Computed values

Formula; Symmetry; System; Theory; Remark; Result
monoclinic CoO8Os2Rb; C2/m, monoclinic; -; r2SCAN+U; -; "electric field gradient Vzz at Os 4.64 ×10²¹ V/m²; electric field gradient asymmetry η at the osmium nucleus 0.45; Os NQCC (absolute value) 96.6 MHz; highest NQR transition frequency for Os 49.9 MHz"
orthorhombic AuSn6Sr2; Amm2, orthorhombic; -; r2SCAN; -; "electric field gradient Vzz at Au -9.05 ×10²¹ V/m²; electric field gradient asymmetry η at the gold nucleus 0.20; Au NQCC (absolute value) 120 MHz; highest NQR transition frequency for Au 60.3 MHz"
trigonal FeIrRh; P3m1, trigonal; -; r2SCAN; -; "electric field gradient Vzz at Ir 3.02 ×10²¹ V/m²; electric field gradient asymmetry η at the iridium nucleus 0.00"
CrTiN; P4/nmm; -; r2SCAN with spin–orbit coupling; -; "m_orb(Cr) for M ∥ c -0.010 μB; μ_orb of Cr (spins ∥ a) -0.007 μB"
hexagonal CMn2Zn; P6_3/mmc, hexagonal; -; r2SCAN with spin–orbit coupling; -; "m_orb(Mn) for M ∥ c 0.013 μB; μ_orb of Mn (spins ∥ a) 0.012 μB"
orthorhombic BiO12W4; Fmmm, orthorhombic; -; r2SCAN+U; -; "hull distance 81 meV per atom; total density of states (TDOS) at EF 0.11 per eV per atom; bare Sommerfeld coefficient 4.2 mJ/(mol K²); D_calc 8.34 g/cm^3; N(EF) including spin-orbit coupling 0.10 per eV per atom"
triclinic Mo2RuSe4; P-1, triclinic; F replacing Se (F(Se)), 2i site at (0.28, 0.79, 0.78); HSE06; further charges may be stable; "charge-state transition level (0/+) referenced to the VBM 0.58 eV; charge-state transition level (0/+) under the CBM 0.33 eV"
hexagonal AsAuBa; P6_3/mmc, hexagonal; -; r2SCAN with spin–orbit coupling; The undoped crystal's own electrons and holes change the coefficient by 10 μV/K or more up to 10²⁰ per cm³ at 300 K, up to 10²⁰ at 600 K and up to 10²⁰ at 900 K, and the second set's often at heavier doping and lower temperature too. Those values, of which some even have their sign reversed, hang on the overlap, and on giving electrons and holes the same relaxation time. r2SCAN can close a real gap; "c-axis Seebeck coefficient αc (undoped, T = 600 K) 2 uV/K; c-axis Seebeck coefficient αc (undoped, T = 900 K) -53 uV/K"
tetragonal As2Ir2K; I4/mmm, tetragonal; -; r2SCAN; -; "Ir NQCC (absolute value) 235 MHz; highest NQR transition frequency for Ir 117 MHz"
tetragonal Ba2O4Tc; I4/mmm, tetragonal; -; r2SCAN with spin–orbit coupling; -; "anisotropy constant K 0.043 MJ/m³; MCA energy 0.029 meV per magnetic atom"
rhombohedral Sb2SnTe4; R-3m, rhombohedral; conduction electrons; r2SCAN with spin–orbit coupling; The undoped crystal's own electrons and holes change the coefficient by 10 μV/K or more up to 10¹⁸ per cm³ at 300 K, up to 10¹⁹ at 600 K and up to 10²⁰ at 900 K, and the second set's often at heavier doping and lower temperature too. Those values, of which some even have their sign reversed, hang on the gap, and on giving electrons and holes the same relaxation time. r2SCAN usually makes a gap too narrow. HSE06 gives these bands a gap of 0.12 eV; "Seebeck coefficient S at room temperature and doping concentration 1e+18 cm⁻³ -141 uV/K; Seebeck coefficient S at room temperature and doping concentration 1e+19 cm⁻³ -132 uV/K; Seebeck coefficient S at room temperature and doping concentration 1e+20 cm⁻³ -54 uV/K"
tetragonal O25Ta9V; I-4, tetragonal; Cl replacing O (Cl(O)), 8g (0.06, 0.43, 0.49); r2SCAN with HSE06 band edges; -; charge-state transition level (-/0) under the CBM 0.27 eV
orthorhombic CoPt2Zr5; Pbam, orthorhombic; -; r2SCAN; -; "electric field gradient Vzz at Pt 26.7 ×10²¹ V/m²; electric field gradient asymmetry η at the platinum nucleus 0.72"
orthorhombic Ga2Pt2RhSnY3; Amm2, orthorhombic; -; r2SCAN; -; "electric field gradient Vzz at Pt 43.5 ×10²¹ V/m²; electric field gradient asymmetry η at the platinum nucleus 0.08"
tetragonal Al5Co4Fe; P4/mmm, tetragonal; -; r2SCAN; The state that began with all its spins parallel has moments of quite other sizes and reversed spins on Co1, and lies 19 meV per spin above this order in r2SCAN, which is far more than spins in those directions do in the model. So its spins don't follow the model, and none of these values can be relied on; asymptotic Curie temperature 4630 K
BaIrGe2; Cmcm; -; r2SCAN; -; "electric field gradient Vzz at Ir -6.51 ×10²¹ V/m²; electric field gradient asymmetry η at the iridium nucleus 0.92"
tetragonal CIrLa2Zn; P4/mmm, tetragonal; -; r2SCAN; -; "Ir NQCC (absolute value) 1378 MHz; highest NQR transition frequency for Ir 689 MHz"
monoclinic Ba2O4Ti; -; K replacing Ba (K(Ba)), Wyck. 4e, frac. coords 0.31 0.16 0.07, defect's lowest-energy growth limit; r2SCAN with HSE06 band edges; -; defect formation energy with EF halfway between the VBM and CBM -0.52 eV
monoclinic Al4BaO7; C2/c, monoclinic; -; r2SCAN; -; Fröhlich α (holes) 10.4
a-LaAlO3; -; Se replacing Al (Se(Al)); HSE06; "this method failed its lab check; a learned potential made the glass"; standard deviation of the thermodynamic transition level ε(+1/0) with respect to the VBM, over sites 0.41 eV
tetragonal Au2Ba5Sb; I4/mcm, tetragonal; -; r2SCAN; -; magnetic moment 0.03 μB per atom
rhombohedral AuCs2Pd2; R-3m, rhombohedral; Au-197 Moessbauer spectrometry; r2SCAN+rVV10; -; "gold quadrupole splitting Δ 3.30 mm/s; electric field gradient Vzz at Au 31.1 ×10²¹ V/m²; electric field gradient asymmetry η at the gold nucleus 0.00"
Nb2Ru5Ir; Pbam; 193Ir Mössbauer spectrum; r2SCAN; -; "iridium quadrupole splitting Δ -0.69 mm/s; electric field gradient Vzz at Ir -4.41 ×10²¹ V/m²; electric field gradient asymmetry η at the iridium nucleus 0.32"
Ir(110)/ML TiS3; -; -; r2SCAN+rVV10; the sheet didn't stay whole; change in vacuum level upon adsorption of the 2D material -0.097 eV